DFT-PBEsol gives Al_{Sn} in Pb4SnS4Se (C2) (1 in 5) (remark: doubtful: it relaxed to a cell whose proportions differ from the given one's by over 8%) a substitution energy E_sub of -0.51 eV.
optPBE-vdW gives P_{S} (site 3 of 3) in Hf2PtS6 (P-3m1) (1 in 24) a substitution energy E_sub of 2.76 eV.
rev-vdW-DF2 predicts that Bi substituting for Pt in Pt2Si (I4/mmm) (1 in 32) (remark: doubtful: it includes the strain energy of another functional's geometry) has a substitution energy E_sub of 3.98 eV.
optB86b-vdW predicts that Au_{Ru} in marcasite-type RuN2 (1 in 8) (remark: doubtful: it includes the strain energy of another functional's geometry) has a substitution energy E_sub of 2.41 eV.
DFT-r2SCAN predicts that S substituting for O (site 2 of 6) in MgScTaO5 (Amm2) (1 in 30) (remark: doubtful: the cell isn't fully relaxed) has a substitution energy E_sub of 4.73 eV.
N12 predicts that Na_{Ba} (site 2 of 2) in hexagonal BaFeO3 (1 in 6) (remark: doubtful: it includes the strain energy of another functional's geometry) has a substitution energy E_sub of 4.19 eV.
DFT-r2SCAN predicts that Al substituting for Ga (site 4 of 4) in HgGa4Sb4Se (R3m) (1 in 16) has a substitution energy E_sub of -0.05 eV.
MACE-MPA-0 (machine-learned potential) predicts that Nb_{Mo} (site 1 of 3) in TaW3Mo3N7 (Cm) (1 in 9) has a substitution energy E_sub of -1.08 eV.
DFT (LDA) predicts that Ga_{Co} in Ru3CoAl4 (P4/mmm) (1 in 4) (remark: doubtful: it includes the strain energy of another functional's geometry) has a substitution energy E_sub of 0.82 eV.
DFT-HSE06 predicts that Te_{V} in mcbirneyite (Cu3V2O8) (1 in 4) (remark: doubtful: it includes the strain energy of another functional's geometry) has a substitution energy E_sub of 6.92 eV.
MS-PBEl predicts that Pb_{Sn} in In7Sn2 (P-31m) (1 in 6) (remark: doubtful: it includes the strain energy of another functional's geometry) has a substitution energy E_sub of 0.02 eV.
DFT-PBEsol gives Mo substituting for Nb in NbV2 (Fd-3m) (1 in 8) a substitution energy E_sub of 0.01 eV.
optB86b-vdW gives Ga_{Cd} in B1 CdO (1 in 16) (remark: doubtful: it includes the strain energy of another functional's geometry) a substitution energy E_sub of -1.34 eV.
PET-OMat-S (machine-learned potential) gives Cu_{Mn} in TiMoMn4 (F-43m) (1 in 16) a substitution energy E_sub of 0.58 eV.
DFT (LDA) gives P substituting for Se (next to 1 Cu) in CsLa2CuSe4 (Cmcm) (1 in 16) (remark: doubtful: it includes the strain energy of another functional's geometry) a substitution energy E_sub of 2.25 eV.
DFT-HSE06 gives C_{N} (next to 1 Ga and 3 In) in InGaNAs (Cm) (1 in 8) (remark: doubtful: it includes the strain energy of another functional's geometry) a substitution energy E_sub of 1.87 eV.